Simulation summary

## Rb3Sc8S12 (space group C2/m)
r²SCAN results
average volume per atom: 21.6 Å³ per atom

## Ca2PbSnSi2O10 (space group P21/m, No. 11)
r²SCAN results
shear modulus of elasticity: 50 GPa
Young's modulus E: 131 GPa

## Si9O4N6 (space group P21)
r²SCAN results
bulk modulus B: 117 GPa

## CsLaZnTe3 (space group Cmcm), Li on Zn's site
r2SCAN, against HSE06's band edges results
acceptor charge transition level referenced to the VBM: 0.30 eV
deepest defect level measured from the nearest band edge: 0.30 eV